First-principles data

amorphous LaAlO3, reaction Al-O + H2 → Al-H + H-O of one molecule with one Al-O bond, at one 1.76 Å bond picked for a low transition state, with the attacked Al bonded to 4 O, and the leaving O to 1 Al and 3 La at angles of 84°, 123° and 131° to the bond, with the molecule beside it, before it reacts; r2SCAN+rVV10 (remark: a learned potential made the glass; other bonds change too); partial charge of the attacked aluminum from Bader analysis: 2.47 e; AIM charge on the departing oxygen atom: -1.54 e; QTAIM charge of the molecule's attacking H atom: -0.03 e; Bader charge on the transferred H atom: 0.00 e